DFT results

interstitial C diffusion along the (011) twin boundary in C54-type TiSi2, a shortest, c longest
functional: RPBE
remark: not checked against measurements
defect segregation energy with respect to bulk TiSi2 (negative = bound): -0.13 eV

diffusion of the pair of substitutional S and a vacancy on Si sites along the coherent interface of C54 TiSi2(001) with O-terminated α-quartz SiO2(0001), SiO2 strained -2.9% and -3.4% to fit a 1:1 ratio of surface cells at 0.1° rotation, in the setting with a shortest and c longest
functional: r2SCAN
remark: this method missed its lab check; an idealized interface
defect segregation energy with respect to bulk TiSi2 (negative = bound): -2.81 eV